Simulation summary

* monolayer GaSe-type InS on a polar α-In₂Se₃-type Ga₂Se₃ monolayer, GaSe-type InS on the fourfold side of the polar layer, 1×1 on 1×1, polar layer strained, dipole pointing toward it: r²SCAN+rVV10 (remark: not checked against measurements) conduction band offset (GaSe-type InS's edge minus the polar layer's) -0.612 eV, conduction band edge of GaSe-type InS relative to the vacuum below the polar layer -5.613 eV